First-principles data

[r2SCAN+rVV10] TiCoAl (I4mm): volume = 13.3 Å³ per atom
[MACE-MPA-0 (machine-learned potential)] CaGe (Cmcm) (remark: without LO-TO splitting): highest zone-center phonon = 211 cm⁻¹